gas-phase dissociation Me-amd → CH3NC(CH3)N + CH3, parent molecule: the neutral radical of the N,N'-dimethylacetamidinato ligand
functional: B2GP-PLYP-D3(BJ)//ωB97X-D3(BJ)
remark: not checked against measurements
bond dissociation energy at 0 K: 3.08 eV

gas-phase dissociation Sn(SiMe3)Cl3 → SnCl3 + SiMe3
functional: ωB97M-V//ωB97X-D3(BJ)
remark: not checked against measurements
bond dissociation energy at 0 K: 3.18 eV

gas-phase dissociation Zr(CF3)(OMe)3 → Zr(OMe)3 + CF3
functional: PBE0-D3(BJ)//ωB97X-D3(BJ)
remark: not checked against measurements
bond dissociation energy at 0 K: 3.08 eV

gas-phase dissociation Si(tBu)Cl3 → SiCl3 + tBu
functional: PBE0-D3(BJ)//ωB97X-D3(BJ)
remark: not checked against measurements
bond dissociation energy at 0 K: 3.43 eV

gas-phase dissociation SiMe(NEt2) → SiMe + NEt2
functional: B2GP-PLYP-D3(BJ)//ωB97X-D3(BJ)
remark: not checked against measurements
bond dissociation energy at 0 K: 3.99 eV

gas-phase dissociation BMe2(NSi2H6) → BMe2 + NSi2H6
functional: CCSD(T)//ωB97X-D3(BJ)
remark: not checked against measurements
bond dissociation energy at 0 K: 5.83 eV

gas-phase dissociation Me2SO → CH3S(O)CH2 + H, parent molecule: dimethyl sulfoxide
functional: CCSD(T)//ωB97X-D3(BJ)
remark: not checked against measurements
bond dissociation energy at 0 K: 4.32 eV

gas-phase dissociation WOCl4(NCMe) → WOCl3(NCMe) + Cl, NCMe: acetonitrile
functional: r²SCAN-D4//ωB97X-D3(BJ)
remark: not checked against measurements
bond dissociation energy at 0 K: 2.73 eV

Mo + S dissociation channel of the isolated MoS molecule
functional: CCSD(T)//ωB97X-D3(BJ)
remark: not checked against measurements
bond dissociation energy at 0 K: 3.73 eV

the gas-phase dissociation HfH3 → HfH2 + H
functional: r²SCAN-D4//ωB97X-D3(BJ)
remark: not checked against measurements
bond dissociation energy at 0 K: 3.19 eV

gas-phase dissociation TiCp(OH)2 → Ti(OH)2 + Cp
functional: PBE0-D3(BJ)//ωB97X-D3(BJ)
remark: not checked against measurements
bond dissociation energy at 0 K: 3.97 eV

the gas-phase dissociation GeH2F → GeH2 + F
functional: B2GP-PLYP-D3(BJ)//ωB97X-D3(BJ)
remark: not checked against measurements
bond dissociation energy at 0 K: 4.24 eV